With mBEEF, we obtain for tetragonal TiVSi (P4/nmm) a volume of 14.3 Å³/atom.

With DFT (PBEsol), we obtain for rhombohedral ordered Ca3Mo0.5W0.5O6 (R-3) (+1% uniaxial strain along [11-20]) a calculated direct band gap of 2.812 eV.

Calculations on tetragonal ordered Hf0.5Zr0.25Ti0.25O2 (P-42m) (+1% biaxial strain in the (001) plane, other dimensions held) with DFT (PBEsol) yield a lowest zone-center optical phonon frequency (negative if imaginary) of 95.80 cm-1, an orientationally averaged electronic relative permittivity εr,∞ of 5.644, a polarization-averaged long-wavelength refractive index of 2.376 and an extraordinary minus ordinary refractive index of 0.002.

With r2SCAN+D3(BJ), we obtain for trigonal ZrSn2Se6 (P-3m1) a second-order elastic constant C13 of 11.03 GPa, a second-order elastic constant C33 of 31.65 GPa, a second-order elastic constant C44 of 9.31 GPa and a Poisson's ratio (Voigt–Reuss–Hill average) of 0.239.

With TPSS, we obtain for tetragonal TiPdHg2 (P4/mmm) (remark: not the ground state; doubtful) an average Fermi velocity of 3.332 10⁵ m/s.

Calculations on RhBiSe (P213) (at 1.5 GPa) with DFT (PBEsol) yield a volume of 20.4 Å³/atom.

Calculations on orthorhombic W3ZrS6Te2 (Imm2) with HSE06+D3(BJ) yield a D(E) averaged from about 0.4 eV below to about 0.4 eV above EF of 0.233 states/eV per atom.

With HSE06 hybrid DFT, we obtain for tetragonal Sr3TiSnO7 (I4mm) a lattice parameter a of 3.984 angstrom, a c-axis lattice parameter of 20.42 angstrom, a theoretical density of 5.548 g cm⁻³ and an average nearest-neighbour interatomic distance of 2.119 angstrom.

With HSE06+D3, we obtain for SiH3Cl (Cmc21) (at 1 GPa) (remark: doubtful) a hole effective mass (harmonic mean over directions) of 1.404 m_0.

With DFT (PBEsol), we obtain for orthorhombic NiPt3Te4 (Fmmm) (+1% biaxial strain in the (001) plane) a D(E) averaged from about 0.2 eV below to about 0.2 eV above EF of 0.163 states/eV per atom, an E(ε) − E(0) of 1.295 meV/atom and a mean in-plane stress σ∥ (positive = tensile) of 0.918 GPa.

Calculations on Ge5S7 (C2/m) with MACE-MPA-0 (machine-learned potential) yield a K0 of 11 GPa.

With HSE06 hybrid DFT, we obtain for Li2MgSiTe4 (I-4) (on the lattice of Li2MgGeTe4) a calculated bandgap energy of 2.61 eV.